Simulation summary

DFT (PBEsol) gives orthorhombic IrAlO4 (Cmmm, No. 65) an average DOS within approximately ±0.4 eV of the Fermi level of 0.449 states/eV per atom and a configurational energy (I41md ordering taken as zero) of 52.80 meV atom⁻¹.
DFT (PBEsol) predicts that tetragonal Fe3Pt2Pd (P4/mmm, No. 123) (all spins aligned parallel) has an average DOS within approximately ±0.4 eV of the Fermi level of 0.754 states/eV per atom, a spin polarization near the Fermi level of -38.09 % and a largest atomic spin magnetic moment of 2.892 μB.
DFT (r2SCAN) gives monoclinic V2GeO6 (C2/m, No. 12) (ferromagnetic order) an average DOS within approximately ±0.4 eV of the Fermi level of 0.354 states/eV per atom, a spin polarization near the Fermi level of 99.89 % and a largest atomic spin magnetic moment of 1.038 μB.
DFT (r2SCAN) gives Sn2CrTe2F2 (P-4m2) (remark: not the ground state) an average DOS within approximately ±0.4 eV of the Fermi level of 0.458 states/eV per atom and a largest atomic spin magnetic moment of 3.823 μB.
DFT (r2SCAN) predicts that rhombohedral ZnV2O4 (R3m, No. 160) (ferromagnetic order) has an average DOS within approximately ±0.4 eV of the Fermi level of 0.417 states/eV per atom, a spin polarization near the Fermi level of 100 % and a largest atomic spin magnetic moment of 1.484 μB. Measurements on ZnV2O4 (phase not stated) find an ordered moment of 0.8 μB (for V, 4.2 K).
vdW-DF gives TiCoB2 (P21/c) an average DOS within approximately ±0.4 eV of the Fermi level of 0.587 states/eV per atom.
DFT (PBEsol) gives tetragonal ZrV2WN2 (P4mm, No. 99) an average DOS within approximately ±0.4 eV of the Fermi level of 0.538 states/eV per atom.
LDA+SOC gives orthorhombic In2AlAs3 (Cmcm, No. 63) (with the lattice vectors of In2AlSb3) an average DOS within approximately ±0.4 eV of the Fermi level of 0.529 states/eV per atom.